Calculated properties

Co(CO)3(NO) adsorbed on clean cubic TaN(100) (distorted), molecular adsorbate, areal density 0.65 nm⁻²
functional: r2SCAN+rVV10
remark: a lower magnetic state wasn't used; distant slab atoms move, so it may depend on the cell's size; the thin slab distorts; the surface is metastable, as it has a lower form
surface deformation energy: 4.14 eV
adsorbate strain energy (distortion/interaction analysis): 5.39 eV
interaction energy of adsorbate and substrate frozen in their adsorbed geometries: -13.88 eV
change in nonlocal dispersion energy on adsorption: -0.66 eV

low-density non-crystalline InGaZnO4 (mass density 4.75 g/cm³), Ga atom (bonded to 4 O at 1.84 to 1.86 Å), melt-quench model no. 3, without defects
functional: HSE06 on r2SCAN geometries
remark: such values missed their lab check; a learned potential made the glass
C_Q (e²qQ/h) of ⁷¹Ga: -4.4 MHz

CHCO* fragmentation step giving CH* + CO* on an Ru(0001) slab
functional: rev-vdW-DF2
remark: not checked against measurements
reaction energy with each species adsorbed separately: -0.89 eV

m-HfO2, O_i-O_i complex, charge -2, atom: Hf with 9 O at 2.06 to 2.74 Å, 2.1 Å from the defect
functional: PBEsol ΔSCF on r2SCAN geometries
remark: such values missed their lab check, which had only other elements; the frozen core may make Hf's shifts 10 to 20% too large
binding-energy shift of the Hf 4f photoemission peak from its position in the defect-free material: -0.64 eV

ZrCp(NMe2)3 adsorbed on β-Si3N4(0001) with 6.0 NH2 and 6.0 NH per nm², molecular adsorbate, areal density 0.67 nm⁻²
functional: r2SCAN+rVV10
min. d(H···N), H-bond with surface N-H as the donor: 2.31 Å
largest Δd(Zr-C) on adsorption: 0.047 Å
largest Δd(C-N) on adsorption: 0.010 Å

the second transition state in the aqueous cleavage of the Si-N bond of SiF3-NHSiH3 (a cluster model of silicon nitride) by two HF, 3 further explicit waters, etchant at 1 mol/L, its parts already together, associative path; at this point: H transfer
functional: B3LYP-D4/C-PCM
Si–N distance to the leaving group: 1.778 Å
imaginary frequency magnitude: 301 cm⁻¹

atomic H adsorbed on chlorinated rutile TiO2(110), with 2.6 terminal Cl and 2.6 bridging Cl per nm², adsorbate density 0.87 nm^-2
functional: rev-vdW-DF2//r2SCAN+rVV10
remark: not checked against measurements; a self-trapped state could be lower; the gap nearly closes, so it's sensitive to the cell and method; depends on the slab's thickness
E_slab+ads − E_slab − E_ads,free: -2.85 eV
adsorption energy with respect to 1/2 H2(g): -0.42 eV

reconstructed hydroxylated hexagonal La2O3(0001) (OH-terminated) with 7.5 OH/nm² replaced by F, A = 1.20 nm² per surface cell
functional: RPBE//r2SCAN+rVV10
change in vacuum level on surface modification, aligned to the potential in the slab interior: 1.03 eV

HfCl3(AsH3)⁺ formation from gas-phase HfCl4(AsH3) (e⁻ + HfCl4(AsH3) → HfCl3(AsH3)⁺ + Cl + 2e⁻)
functional: ωB97M-V//ωB97X-D3(BJ)
remark: not checked against measurements
thermochemical onset at 0 K: 11.25 eV

CH2NH adsorbed on δ-Ni2Si(100) (b < a < c setting) with Ni termination
functional: optB88-vdW//rev-vdW-DF2
remark: the same calculation in rev-vdW-DF2 missed its lab check
chemisorption or physisorption energy (negative if bound): -1.48 eV
formation energy relative to CH4(g), NH3(g) and H2(g): 0.86 eV

an O vacancy with added F near the interface of amorphous Al2O3 on amorphous In3GaZn2O8, 1.3 Å into the amorphous Al2O3 from interface 1
functional: HISS
remark: one site in one model; not checked against measurements
energy gain on capture of a free F atom (positive if bound) without change of the charge state +1: 7.29 eV

Cu in Fm-3m, cubic, (111) cleavage through a layer of substitutional Te on Cu sites, Γ_Te = 4.52 nm⁻² (1 per 4 primitive 2D cells), cell charge q = 0, cleaved between atomic planes spaced by 2.06 Å
functional: PBEsol on rescaled r2SCAN geometries
remark: not checked against measurements
ideal work of separation to form two relaxed surfaces: 1.399 J m-2